Within r2SCAN+D3(BJ), trigonal GaSF in P3m1 is found to have an electron band mass of 0.28 m₀. trigonal KCdCrBr6 in P312 was studied in DFT (PBEsol) (remark: doubtful), where its electron band mass equals 4.65 m₀. CaCrO4 in Imma was studied in DFT (r2SCAN), where its electron band mass equals 2.67 m₀. Within rVV10, monoclinic C6H6IP in P21/m is found to have an electron band mass of 1.21 m₀.